First-principles data

## tetragonal Li2HgS2 (space group I4/mmm, no. 139)
r2SCANh results
calculated smallest direct gap: 4.11 eV
ρ_calc: 3.50 g/cm^3
formation energy ΔE_cp relative to the most competing phases: 23 meV atom⁻¹

## hexagonal RhTaMoO7 (space group P63mc, no. 186)
r2SCAN+rVV10 results
ρ_calc: 6.05 g/cm^3
formation energy ΔE_cp relative to the most competing phases: 172 meV atom⁻¹
cohesive energy per atom: 6.02 eV atom⁻¹